Hf2CSe [R-3m]
functional: WC
density of states within about 0.2 eV of the Fermi level: 0.307 states/eV per atom
mean Fermi velocity: 3.526 10⁵ m/s

HfZrNiS4 [Cm], under biaxial strain of -1% in the (001) plane
functional: PET-OMat-S+D3(BJ) (machine-learned potential)
volume: 18.1 Å³ per atom

AuAlS2 [P2/c], +2.25% strain applied along the [001] axis
functional: PET-OMat-S+D3(BJ) (machine-learned potential)
remark: without LO-TO splitting
highest zone-center phonon frequency: 435 cm⁻¹

Ca2ZnCd3Ga2Al2 [C2], [001]–[010] shear strain: +0.75%
functional: DFT-PBEsol
density of states within about 0.2 eV of the Fermi level: 0.330 states/eV per atom
energy relative to the unstrained cell: 0.106 meV/atom
shear stress: 0.230 GPa

InGeSbI6 [P312]
functional: DFT-PBEsol
elastic constant C13: 12.00 GPa
elastic constant C33: 16.40 GPa
elastic constant C44: 7.43 GPa
Poisson's ratio (Hill average): 0.346
longitudinal speed of sound in a polycrystal: 2.157 km/s
transverse speed of sound in a polycrystal: 1.045 km/s

Cu2CdSiS2Se2 [Fmm2], P = 2 GPa
functional: DFT-PBEsol
remark: without LO-TO splitting
highest zone-center phonon frequency: 472 cm⁻¹

Tl4BiSb3 [I4/mmm], fixed In4BiSb3 cell
functional: HSE06+D3(BJ)
remark: without LO-TO splitting
highest zone-center phonon frequency: 110 cm⁻¹

Li4AgCl5 [R3m]
functional: r²SCAN+D4
theoretical band gap: 3.22 eV